Simulation summary

Formula; Space group; Method; Formation energy [eV/atom]
Sc4NS; C2/m; r2SCAN; -1.36
Al2AmTe4; P4/nbm; r2SCAN+rVV10; -0.88
Hf3Ru2Pt; P4/mmm; r2SCAN; -0.88
CsK2CeI6; R3; r2SCAN+U; -1.73
C22H24S2; P-1; r2SCAN+rVV10; -0.07
Sc3NiIr; Pmmn; r2SCAN; -0.63
C5H6O6U; P21/c; r2SCAN+rVV10; -1.15
Na2CaHgF8; P2/m; r2SCAN; -2.46